| formula | system | functional | remark | quadrupole coupling C_Q of ⁷¹Ga [MHz] | field-gradient asymmetry η |
|---|---|---|---|---|---|
| a-InGaZnO₄ (cooling rate 270 K/ps) | Ga atom (bonded to 4 O; 3.11 Å from the defect) at an O vacancy holding one H (charge +1; as H on metal; the missing O was bonded to 1 In and 2 Zn; nearest metals Zn at 1.8 Å, In at 2.2 Å, Zn at 2.3 Å, In at 2.8 Å and Ga at 3.1 Å) | r2SCAN | such values missed their lab check; a learned potential made the glass; includes a lasting rearrangement of the glass | -20.1 | 0.33 |